First-principles data

CsHgGaF₆ (space group No. 149), strained +1.5% in shear between [112̄0] and [11̄00]; SCAN0; theoretical band gap 6.22 eV
beta-TaNO (space group No. 14); HSE; theoretical band gap 3.16 eV [expt.: band gap = 2.5 eV]
Cd₈Mg₂SeSTe₈ (space group No. 1), at p = 1.5 GPa; GGA-PBEsol; hole effective mass (harmonic mean over directions) 0.208 m_0
YbH₄As₂ (space group No. 141); MACE-MPA-0 (machine-learned potential); lowest q = 0 optical phonon frequency ν_opt (minus sign if imaginary) -319.8 1/cm
Ca₂Cu₂ZnO₂S₂ (space group No. 139); GGA-PBEsol; formation energy from the elements -1.51 eV/atom
LiVSe2 (space group R3m), +1.5% biaxial strain in the (0001) plane; r²SCAN; hole effective mass (harmonic mean over directions) 1.194 m_0; E(ε) − E(0) 4.175 meV per atom; mean in-plane stress σ_∥ (positive = tensile) 2.578 GPa
Ga₃Al₃P₄Sb₂ (space group No. 156); PET-OMAD-S (machine-learned potential) (remark: without LO-TO splitting); highest phonon wavenumber at q = 0 (without LO–TO splitting) 425 1/cm
CCl₂F₃I (space group No. 64), -2.4% strain applied along the [001] axis; rVV10; atomic volume 20.6 Å3/atom
Al5N2As3 (space group R3m); SCAN+rVV10 (remark: doubtful: it includes the strain energy of another functional's geometry); formation energy from the elements -0.59 eV/atom
K3Na2AuO2Te (space group P-4m2), -2% biaxial strain in the (001) plane; GGA-PBEsol; theoretical band gap 1.58 eV
Sc₂GeN (space group No. 194); DFT-LDA (remark: doubtful: it includes the strain energy of another functional's geometry); formation energy from the elements -1.56 eV/atom
K2TeI2Br2 (space group P42/mnm); GGA-PBEsol (remark: doubtful); hole effective mass (harmonic mean over directions) 2.675 m_0
Li2InMnSe4 (space group P2/m); PET-OMat-S (machine-learned potential); atomic volume 20.6 Å3/atom
Rh5Cu2 (space group Immm), -2.4% uniaxial strain along [001]; r²SCAN; atomic volume 13.1 Å3/atom
Hf₆PdSn (space group No. 143); HSEsol; theoretical band gap 0.00 eV
Na₂InAlS₄ (space group No. 82); GGA-PBEsol; volumetric mass density 2.724 g cm⁻³; average nearest-neighbour interatomic distance 2.410 Å; a 6.397 Å; length of lattice vector c 9.416 Å; mean S-site bond distance (CN = 4) 2.564 Å
C₇H₇BrN₂S (space group No. 2), at p = 3 GPa; HSE06+D3; theoretical band gap 4.19 eV
C₄H₁₀Se (space group No. 4), at p = 4 GPa; rVV10 (remark: without LO-TO splitting); highest phonon wavenumber at q = 0 (without LO–TO splitting) 3094 1/cm
W3Co3Al2 (space group R32); EAM (force field); c44 67.86 GPa; Poisson's ratio (Voigt–Reuss–Hill average) 0.355; polycrystalline longitudinal elastic wave velocity v_l 4.824 km/s; transverse wave speed c_T in a polycrystalline solid 2.285 km/s; Debye temperature derived from elastic moduli 310.9 K
NaICl₂ (space group No. 194); SOGGA11; Debye temperature derived from elastic moduli 136.7 K
Ge₅SnS₅Se (space group No. 6); GGA-PBEsol; volumetric mass density 4.872 g cm⁻³; average nearest-neighbour interatomic distance 2.581 Å; a 6.657 Å; b-axis length 3.824 Å; length of lattice vector c 9.654 Å; angle between the a and c axes of the conventional cell 90.44 deg
Ca₃Au₂AgTl₃ (space group No. 189); TM (remark: doubtful); mean density of states in a window of roughly ±0.2 eV centred on E_F 0.542 states/eV per atom
Li₈SF₆ (space group No. 148); GGA-PBEsol (remark: doubtful); hole effective mass (harmonic mean over directions) 5.822 m_0
Ti4Ge3O (space group Cmmm); GGA-PBEsol; mean density of states in a window of roughly ±0.2 eV centred on E_F 0.638 states/eV per atom